orthorhombic K4Ga3BC4 (Imm2); SevenNet-l3i5 (machine-learned potential) (remark: doubtful: it relaxed to a cell whose proportions differ from the given one's by over 8%); highest zone-centre vibration of the computed cell: 1003 cm⁻¹; energy of mixing from KBC and KGaC in the P63/mmc structure: 89.64 meV/atom
RuPt (P4/mmm); MACE-MPA-0 (machine-learned potential); highest zone-centre vibration of the computed cell: 190.9 cm⁻¹